DFT results

We ran r²SCAN on interstitial Ru in amorphous Ta3N5 (+2 charge state, Fermi level at the middle of the gap, averaged over supercells using the most stable site in each) (remark: not checked against measurements; a learned potential made the glass; the glass settled further in some cells) and found that its solution energy referenced to bulk Ru is -0.47 eV and its formation energy with μ_Ru set to the energy of an isolated Ru atom is -6.74 eV.
When one Cl atom captured by the Mo monovacancy in Mo3Al [Pm-3n] (Cl adjacent to 3 Al and 6 Mo, including the cost of creating the Mo vacancy, relative to gas-phase Cl2 and pure molybdenum) is calculated with r2SCAN+rVV10 on rescaled r2SCAN geometries (remark: not checked against measurements), the dissolution energy neglecting zero-point vibrations is 3.73 eV and the zero-point-corrected dissolution energy (zero-point term from r²SCAN) is 3.75 eV.
When a surface Zn atom (bonded to 3 O, and to O of the adsorbate; 1.3 Å below the adsorbate-free surface's top heavy atom; Zn-O 1.96 to 2.00 Å, Zn-adsorbate O 1.93 Å) beside intact adsorbed acetic acid on hydroxylated wurtzite ZnO(0001) with a bridging OH density of 5.6 × 10¹⁴ cm⁻² (coverage = 0.92/nm2) is calculated with HSE06 ΔSCF on r2SCAN+rVV10 geometries (remark: the slab has an unscreened polarization field; the slab's own field lowers the top's lines by roughly 0.2 eV against the substrate's; at best metastable, as a reacted form is lower; a bond of the surface opens), the Zn 2p3/2 BE shift from the substrate signal is -0.16 eV.
When an Al atom (bonded to 4 O at 1.85 to 1.99 Å; 1.6 Å from the defect's centre; 3.1 Å into the amorphous Al2O3 from the electrode's outer plane) at an O vacancy (2.0 Å into the amorphous Al2O3 from the electrode's outer plane) in a stack of amorphous Al2O3 sandwiched between TaN(001) electrodes with 4.8 additional O atoms/nm² is calculated with PBEsol ΔSCF on r2SCAN geometries (remark: atoms' shifts narrowly missed their lab check; one small model of the interface; the stack has a lower, rebuilt form; a lower structure may be missing; the frozen core made Al's shifts 12% off in test molecules), the Al 2p binding energy shift with respect to the same atom without the defect is -1.09 eV, the Al 2p ΔBE, initial-state part (with defect minus without, same atom) is 0.20 eV and the final-state (screening) contribution to the Al 2p binding energy shift relative to the same atom in the defect-free structure is -1.29 eV.
When the reaction Ru(EtCp)(dmpd) → C14H19Ru* + H* (by C-H scission; Ru(EtCp)(dmpd) = (2,4-dimethylpentadienyl)(ethylcyclopentadienyl)ruthenium) at a full inhibitor layer of aniline (bound by aniline → C6H6N* + ½ H2; 1.9 per nm²) on clean ruthenium (0001) surface (surface cell area 1.57 nm², p = 10 Pa) is calculated with transition-state theory on optB88-vdW//r2SCAN+rVV10 (remark: not checked against measurements; with estimated vibrations), the Arrhenius activation energy at 250 °C, relative to the adsorbed state is 0.40 eV, the log10 k_fwd (k_fwd in s⁻¹, adsorbed reactant) at 250 °C is 10.1, the common logarithm of the rate coefficient for the reverse process (per second) at 250 °C is 7.1 and the lg of the reactive collision probability at the surface at 250 °C is 0.0.
When the reaction Si(CH3)(OCH(CH2N(CH3)2)(CH3))* → dmap* + SiCH3* on Ni(111) (dmap: 1-dimethylamino-2-propoxide) is calculated with r2SCAN+rVV10//rev-vdW-DF2 (remark: not checked against measurements), the ΔE_r (each adsorbed species calculated separately) is -0.17 eV.
We ran ωB97M-V/SMD//B3LYP-D4 on the first transition state in the aqueous cleavage of the Si-O bond of Si(OSiH3)2(CH3)-OSiH3 (a cluster model of a low-k organosilicate) by HO2⁻ (keeping its O-O bond) (3 further explicit waters, etchant at 1 mol/L, associative path; at this point: Si-O forms) and found that its Si-O Wiberg bond order (bond to the leaving group) is 0.73, its partial charge on the central Si from IAO population analysis is 1.79 e, its leaving O atom charge (IAO) is -1.00 e and its Si-O WBO (bond being formed) is 0.12.
We ran r²SCAN on an O atom (bonded to 1 In and 2 Ga; 3.76 Å from the defect) at an O vacancy holding one H (charge +1; as H on metal; the missing O was bonded to 1 In and 3 Ga; nearest metals Ga at 1.8 Å, In at 2.0 Å, Ga at 2.5 Å, Ga at 2.7 Å and Ga at 3.0 Å) in amorphous In-Ga oxide (In:Ga = 1:1) (remark: not checked against measurements; a learned potential made the glass; without the cell's charged background, about 0.2 eV higher per unit of positive charge; with the core hole its sign may differ) and found that its initial-state O 1s core-level binding energy shift relative to the O average in the defect-free film is -0.07 eV and its initial-state contribution to the O 1s binding energy shift, referenced to the same atom with no defect present is 0.01 eV.